Computed values

bare Ni(111), ordered monolayer of the phosphonic acid C2H7O3P (R-PO(OH)2 → RPO3H* + ½ H2, R = ethyl) by rev-vdW-DF2 (remark: this kind of calculation missed its lab check) → surface coverage that minimizes the energy per molecule (out of 3.21, 3.85 and 4.81) 4.81 molecules/nm²